Calculated properties

Crystal & Case & Functional & Remark & Result \\
\hline
amorphous In-Ga-Zn oxide (In:Ga:Zn = 4:2:3) & O atom (bonded to 3 In and 1 Zn; 3.63 Å from the defect) at an O vacancy with one H 2.2 Å away (charge -1; as H on metal; the missing O was bonded to 2 In and 2 Ga; the metals nearest to the vacant site are In at 1.5 Å, Zn at 1.7 Å, In at 2.3 Å, Ga at 2.8 Å and Ga at 3.7 Å) & LAK on r2SCAN geometries & such values missed their lab check; a learned potential made the glass; metals trap two of the electrons, and in HSE06 such forms are almost never as stable as charge +1 & ¹⁷O quadrupole coupling constant (C_Q) 2.21 MHz \\
elementary step SiH3CH3* → CH3* + SiH3* on the Si-terminated tetragonal MoSi2(112) slab bearing 1.8 C6H6 species per nm² & 1.65 nm² cell & harmonic transition-state theory on r2SCAN+rVV10//rev-vdW-DF2 & the same calculation in rev-vdW-DF2 missed its lab check on clean surfaces' barriers & log10 k_f(200 °C) in s⁻¹ -6.6; log10 k_f(300 °C) in s⁻¹ -3.6; log10 k_f(400 °C) in s⁻¹ -1.4; log10 of the reactive uptake coefficient at 300 °C, excluding site blocking by the layer -15.1 \\